* CuSe2Y (P21/c): r2SCAN+rVV10 formation energy from the elements -1.43 eV atom⁻¹
* PtRb2Se5Sr (P21/m), non-spin-polarized: r2SCAN+rVV10 formation energy from the elements -1.11 eV atom⁻¹